## hexagonal Pd2As
r²SCAN results
ΔEf: -0.4 eV atom⁻¹

## tetragonal BaCoN (space group P4/mmm, No. 123)
r2SCAN+rVV10 results
ΔEf: -0.6 eV atom⁻¹